Computed values

## cuprite Cu2O, (111)-oriented surface, t_film = 7.3 Å
HSE03 results
theoretical smallest direct gap: 1.713 eV
observed: bulk Cu2O (Pn-3m): band gap = 2.2 eV (direct)

## α-GeTe
r2SCAN meta-GGA results
theoretical smallest direct gap: 0.473 eV

## TeSe in C2, (100)-oriented surface, t_film = 11.0 Å
GGA-PBE results
theoretical smallest direct gap: 0.844 eV
observed: bulk Se0.5Te0.5 (alloy, P3121): optical gap = 0.75 eV (approximate, nominal composition, optical absorption)

## YAl2N3 in P21/m
HSE06@PBE results
theoretical smallest direct gap: 2.765 eV